Calculated properties

[PBE] SnSb2Te4, sheet, +1.2% biaxial strain in its plane: average nearest-neighbour interatomic distance = 3.091 angstrom, distance between the outermost atomic planes = 11.01 angstrom, shortest Sn–neighbor distance in the first coordination shell = 3.176 angstrom, longest center-to-vertex distance in the Sn coordination polyhedron = 3.176 angstrom
[HSE06@PBE] ordered Si0.5Ge0.5 [C2/m, #12]: calculated minimum direct energy gap = 1.442 eV
[LDA] chalcopyrite ZnSiAs2: harmonic mean of the directional hole effective masses = 0.134 m₀
[PBE] Cd3HgZn2S6 [P3m1, #156]: calculated density = 4.929 g/cc, average nearest-neighbour interatomic distance = 2.464 angstrom, lattice constant a = 4.073 angstrom, unit-cell edge length c = 20.18 angstrom, average of the 4 shortest interatomic distances from the S site = 2.507 angstrom
[PBE] Al2NP [P3m1, #156] (remark: without LO-TO splitting): highest phonon wavenumber at q = 0 (without LO–TO splitting) = 712 cm⁻¹
[r2SCAN] ZnCdW2O8 [P2, #3], -1.6% axial strain in the [100] direction: average volume per atom = 11.8 Å³/atom
[WC] IrSi [P213], +1% uniaxial strain along [001]: calculated band gap = 0.00 eV
[r2SCAN] Th2CoAu3 [P-6m2, #187]: density of states N(E) averaged over approximately EF ± 0.2 eV = 0.844 states/eV per atom, spin polarization around the Fermi energy = -25.77 %, highest spin moment of any atom = 1.820 μB
[r2SCAN] spinel CdGa2O4 [Fd-3m, #227]: minimum optical phonon frequency ω_min at the Γ point (imaginary modes negative) = 133.9 cm⁻¹, ⟨ε∞⟩ = 4.107, direction-averaged n(0) = 2.027, double refraction (ne − no) = 0.000
[PBE+D3(BJ)] Sn3ZnO4 [Pmm2, #25], -1.5% biaxial strain parallel to (001): elastic strain energy = 4.133 meV/atom, average of the two in-plane principal stresses (tension taken as positive) = -2.390 GPa
[PET-MAD-S 1.6 (machine-learned potential)] ordered W0.5Mo0.5Se2, 2D sheet, biaxial in-plane strain ε = +1% (remark: without LO-TO splitting): highest phonon wavenumber at q = 0 (without LO–TO splitting) = 336 cm⁻¹
[revPBE] BaHgTe2 [R-3m, #166]: average volume per atom = 37.1 Å³/atom
[PBE] ZnSiN2 [P2_1/c, #14]: average volume per atom = 11.2 Å³/atom
[PBE] Rb4FeSbCl12 [P4/mmm, #123]: highest spin moment of any atom = 3.878 μB
[revPBE] Zr2TiC3 [P-3m1, #164] (remark: doubtful: it includes the strain energy of another functional's geometry): ΔEf = -0.86 eV/atom
[PBEsol] HfSnO2Te2 [Cmmm, #65], at a pressure of 16 GPa: density of states N(E) averaged over approximately EF ± 0.2 eV = 0.232 states/eV per atom
[MACE-MPA-0 (machine-learned potential)] MnCoNi6 [P4/mmm, #123]: bulk modulus = 194 GPa
[PBE+U] CoMn2ReO6 [P-1]: highest spin moment of any atom = 4.600 μB
[PET-OMat-S (machine-learned potential)] ordered Ta0.5Nb0.5C [P-6m2, #187]: elastic stiffness constant C44 = 180.0 GPa
[PBE] wurtzite AlP [P6_3mc, #186]: bulk modulus = 83 GPa; vs experiment: AlP (F-43m): bulk modulus 95 GPa
[HSE06@PBE] Na3AlCSe [Ima2], +2% biaxial strain in the (001) plane: calculated minimum direct energy gap = 1.607 eV
[PBEsol] KAlMo2O8 [P-3m1]: average volume per atom = 15.7 Å³/atom
[PBEsol] FeTe, sheet (remark: doubtful: the cells may be in different spin or electronic states, so their differences needn't come from the stated change; without LO-TO splitting): highest phonon wavenumber at q = 0 (without LO–TO splitting) = 291 cm⁻¹
[PBEsol] BaMoS3 [P6_3/mmc, #194], -1.6% biaxial strain parallel to (11-20): lattice constant a = 6.581 angstrom, unit-cell edge length c = 5.664 angstrom, calculated density = 5.078 g/cc, average nearest-neighbour interatomic distance = 2.590 angstrom, shortest S–neighbor distance in the first coordination shell = 2.410 angstrom, longest center-to-vertex distance in the S coordination polyhedron = 2.421 angstrom
[PET-OMat-S (machine-learned potential)] W3AlC2 [P6_3/mmc, #194]: bulk modulus = 231 GPa
[PBEsol] SiC3O8 [C2]: calculated density = 3.079 g/cc, average nearest-neighbour interatomic distance = 1.390 angstrom, lattice constant a = 5.929 angstrom, b-axis length = 5.904 angstrom, unit-cell edge length c = 5.921 angstrom, cell angle beta (conventional cell) = 90.32 deg
[r2SCAN] BaAg2ZrTe4 [Cmm2, #35]: vt (polycrystal) = 1.330 km s⁻¹, elastic Debye temperature θD = 134.9 K
[PBE] La3YO6 [R-3, #148]: average volume per atom = 17.7 Å³/atom
[LDA] TiN, at a pressure of 3 GPa (remark: without LO-TO splitting): highest phonon wavenumber at q = 0 (without LO–TO splitting) = 564 cm⁻¹
[PBE+D3(BJ)] Al2NAs [P3m1]: ΔEf = -0.52 eV/atom
[GFN1-xTB (tight binding)] ordered Ge0.1Si0.9 [I-4m2, #119], +1.6% [100] uniaxial strain, lateral dimensions fixed: average electron effective mass = 0.37 m₀
[GFN1-xTB (tight binding)] ZrSi5N8 [I-4, #82]: shear modulus (VRH average) = 59.37 GPa, Hill-averaged Young's modulus = 161.6 GPa, elastic stiffness constant C11 = 249.4 GPa, elastic stiffness constant C12 = 183.8 GPa, elastic stiffness constant C13 = 160.8 GPa